Calculated properties

crystal, space group, case, functional, remark, electron band mass [m₀]
LaYAl₂O₆, No. 121, "biaxially strained by -3% in the (001) plane, cell otherwise fixed", optB86b-vdW, -, 0.64
Sr2ScNbO6, I4/m, -, LAK, doubtful, 0.83